First-principles data

indium(III) arsenide (P4_2/mnm), (001) face, 4.3 Å film | GGA-PBEsol | E_vac − E_VBM 5.38 eV [observed: InAs (F-43m): ionisation energy 5.3 eV (photoemission threshold)]
ordered Cs0.5Na2.5Bi (P3m1), (11-20) face, 10.9 Å film | N12-SX | E_vac − E_VBM 2.98 eV
CdSnZnO3 (P21/m), (010) surface, 4.4 Å film | HISS | E_vac − E_VBM 6.39 eV
Na2CdSnS4 (I-4), (100) face, 9.7 Å film | r²SCAN | E_vac − E_VBM 5.88 eV
magnesium boronitride (P4/mmm), (110) face, 8.7 Å film | HSE | E_vac − E_VBM 4.38 eV
ST12 germanium, (100) face, 8.9 Å film, hydrogen-capped | r²SCAN | E_vac − E_VBM 5.14 eV
Ga2Ge2O7 (P2_1/c), (010) face, 9.7 Å film | DFT-LDA | E_vac − E_VBM 8.05 eV
ScSeS (P-1), (100) face, 11.2 Å film | GGA-PBEsol | E_vac − E_VBM 4.60 eV
AuAsO4 (I-4), (100) face, 9.0 Å film | r²SCAN | E_vac − E_VBM 8.26 eV
Na3Ba3As2Bi (P-62m), (10-10) surface, 14.2 Å film | GGA-PBEsol | E_vac − E_VBM 2.23 eV
Y2V2O7 (C2/m), (110) face, 10.7 Å film | r²SCAN | E_vac − E_VBM 3.25 eV
BaCu2HfSe4 (I222), (001) face, 12.7 Å film | r²SCAN | E_vac − E_VBM 5.27 eV
Rb2In2As2O (C2/m), (010) face, 10.7 Å film | HSEsol | E_vac − E_VBM 4.36 eV
Pb2CdSeTe2 (P3m1), (11-20) face, 6.6 Å film | r²SCAN | E_vac − E_VBM 5.01 eV
AcOH (F-43m), (110) surface, 10.3 Å film | HSE | E_vac − E_VBM 4.76 eV
cobalt(II) pyrophosphate (P2_1/c), (010) face, 14.5 Å film | GGA-PBEsol (remark: not the ground state) | E_vac − E_VBM 5.59 eV
SrCuInSe3 (P2_1/m), (010) face, 4.0 Å film | r²SCAN | E_vac − E_VBM 5.28 eV
Li2CN2 (I4/mmm), (100) surface, 7.3 Å film | r²SCAN | E_vac − E_VBM 5.11 eV
MgTl2SiTe4 (I-42m), (100) face, 4.2 Å film | DFT-LDA | E_vac − E_VBM 5.50 eV
α-Ga2O3 (R-3c), (11-20) surface, 7.5 Å film | r²SCAN+rVV10 | E_vac − E_VBM 7.42 eV
SrSnS2 (P2_1/m), (100) face, 8.4 Å film | HISS | E_vac − E_VBM 5.04 eV
CuSiAsS (R3m), (11-20) face, 9.4 Å film | HSE | E_vac − E_VBM 5.70 eV
Fr2TlAlF6 (Fm-3m), (110) face, 9.6 Å film | r²SCAN | E_vac − E_VBM 6.87 eV
Ga2GeTe (I-42d), (110) face, 4.2 Å film | DFT-LDA | E_vac − E_VBM 5.23 eV
ordered Hf0.5Zr0.5O2 (I4_1/amd), (110) face, 5.3 Å film | DFT-LDA | E_vac − E_VBM 4.37 eV
GaAl4P2As3 (Imm2), (100) surface, 5.9 Å film | HSE | E_vac − E_VBM 5.86 eV
CaInO2Cl (C2/m), (100) face, 5.4 Å film | HISS | E_vac − E_VBM 8.04 eV
BaAgBiTe3 (P2_1/m), (010) face, 4.5 Å film | HSE | E_vac − E_VBM 5.12 eV
VSn2S2Se4 (Cm), sheet, 1 layer | HSE06+D3(BJ) (remark: doubtful) | E_vac − E_VBM 6.07 eV
Hg3S2Se (P3m1), (11-20) surface, 8.4 Å film | WC (remark: doubtful: the cells may differ in a second way, such as a distortion that only some of them made, so their differences needn't come from the stated change) | E_vac − E_VBM 5.39 eV
K3LaBr6 (R-3), (11-20) surface, 4.1 Å film | r²SCAN | E_vac − E_VBM 6.13 eV
MgCdZnSe3 (P6_3mc), (10-10) face, 7.2 Å film | GGA-PBEsol | E_vac − E_VBM 5.74 eV